Measurements on bulk NaF (NaCl structure, Fm-3m) find a band gap of 11.6 eV. Within HSE06@PBE, the (001) surface of B1 sodium fluoride (film thickness 13.9 Å) is found to have a computed band gap of 7.76 eV.
Within DFT (PBE), Au substituting for Ta in Ta (space group Im-3m) (1 in 32) is found to have a substitution energy of -0.30 eV.